Calculations on the ion-pair process e⁻ + Ru(C2H4)(CO)2 → [Ru(C2H4)(CO)]⁻ + [CO]⁺ + e⁻ (gas phase) with r²SCAN-D4//ωB97X-D3(BJ) (remark: not checked against measurements) yield a thermochemical threshold at 0 K of 14.80 eV. With PBEsol ΔSCF on r²SCAN geometries, we obtain for the (H_i + O_i) complex in monoclinic HfO2 (charge -1, atom: O with 1 H at 0.97 Å, 3 Hf at 2.17 to 2.37 Å and 6 O at 2.29 to 2.61 Å, part of the defect) (remark: such values missed their lab check) a ΔE_B(O 1s) relative to the perfect-crystal O site average of 0.64 eV. With r²SCAN+rVV10, we obtain for Ta(NtBu)(NEt2)3 adsorbed on bare Ir(111) (coverage 0.63 per nm², intact) (remark: this method missed its lab check) an adsorption energy, negative when adsorption is favourable of -3.29 eV. Calculations on the reaction Mg-O + H2O → Mg-OH + H-O of one molecule with one Mg-O bond in amorphous MgAl2O4 (at one 2.2 Å bond picked as typical, with the attacked Mg bonded to 5 O, and the leaving O to 2 Al and 2 Mg at angles of 90°, 95° and 106° to the bond) with r²SCAN+rVV10 (remark: a learned potential made the glass) yield a calculated electronic gap of the cell at k = 0 before the gas molecule enters of 4.18 eV, a calculated Γ-point band gap of the supercell in the pre-reaction complex of 4.29 eV, a calculated Γ-point band gap of the cell at the transition state of 4.20 eV and a calculated product-state energy gap of the cell at the Gamma point of 4.18 eV. With r²SCAN+rVV10, we obtain for Sn at the coherently matched interface of an h-BN bilayer with Cu(111) (areal solute density 1/0.66 nm⁻², commensurate 1:1 surface cells, θ = 0°, ε(BN) = 0.7%, 0.7%) (remark: not checked against measurements; an idealized interface, with no sites tried inside the BN; includes a transfer of charge that parted faces wouldn't have) a surface segregation energy E_seg^surf relative to substitution in bulk Cu, solute on the BN fracture surface (negative if bound) of 2.46 eV. With ωB97M-V//ωB97X-D3(BJ), we obtain for the gas-phase dissociative ionization e⁻ + PCl2(OtBu) → PCl(OtBu) + Cl⁺ + 2 e⁻ (remark: not checked against measurements) a thermochemical threshold at 0 K of 16.51 eV. Calculations on an ordered monolayer of the alkene C4H8 (Si-H* + R-CH=CH2 → Si-CH2CH2R*, R = ethyl) on Si(111) surface whose outermost atoms are each bonded to one terminal H (areal density 5.21 nm⁻², 2-molecule supercell) with optB88-vdW on rev-vdW-DF2 geometries (remark: this kind of calculation missed its lab check; such changes were mostly too negative) yield a Φ_coated − Φ_uncoated (step in E_vac at zero band bending) of -0.90 eV. Calculations on a Ga atom (bonded to 3 C, and to O of the surface) of intact adsorbed GaEt3 on amorphous InGaZnO4 with 6.9 OH per nm² (coverage 0.86 per nm²) with r²SCAN ΔSCF on r²SCAN+rVV10 geometries (remark: not checked against measurements; one small patch, and a learned potential made the glass; the surface is metastable, as it has a lower form) yield a core-level Ga 2p3/2 binding-energy shift (relative to Ga bonded to 3 C in gaseous GaEt3) of -1.96 eV, an initial-state part of the Ga 2p3/2 shift (relative to Ga bonded to 3 C in gaseous GaEt3) of -1.04 eV and a final-state (screening) part of the Ga 2p3/2 shift (relative to Ga bonded to 3 C in gaseous GaEt3) of -0.92 eV. Calculations on InAs (F-43m) with C replacing 3.7% of the As atoms (6.6×10²⁰ cm⁻³) (periodically repeated neutral impurity, at the pure host's r2SCAN+rVV10 lattice constants, SOC not included) with HSE06 on r²SCAN geometries (remark: not checked against measurements) yield a Fermi energy measured down from the top of the valence band in the dopant-free host with as many holes and a uniform neutralizing background of 0.218 eV. With DFT (r2SCAN), we obtain for an O atom (bonded to 2 In and 2 Zn; to 3 In and 1 Zn without the defect; 2.99 Å from the defect) at an O vacancy holding one H (charge +1; as H on metal; the missing O was bonded to 4 Zn; nearest metals Zn at 2.1 Å, Zn at 2.3 Å, Zn at 2.4 Å, Zn at 2.6 Å and Zn at 3.3 Å) in amorphous In-Ga-Zn-O (In:Ga:Zn = 1:1:4) (remark: such values missed their lab check; a learned potential made the glass; includes a lasting rearrangement of the glass) a ¹⁷O quadrupole coupling constant (C_Q) of -2.06 MHz and a quadrupolar asymmetry parameter η_Q of 0.77. Calculations on the gas-phase reaction Si(iBu)(NMe2)3 → Si(NMe2)3 + iBu with CCSD(T)//PBE0-D3(BJ) yield a reaction enthalpy for bond cleavage at 298 K of 372.9 kJ mol⁻¹. Calculations on an Y_Si center in orthorhombic NiSi [Pnma, No. 62] (rich limits from the elemental reference phases or the onset of spontaneous vacancy formation, neglecting secondary compound phases) with DFT (r2SCAN) (remark: not checked against measurements) yield an Y impurity formation energy in the Ni-rich limit, referenced to bulk Y of 0.22 eV and an Y impurity formation energy in the Si-rich limit, referenced to bulk Y of 1.17 eV.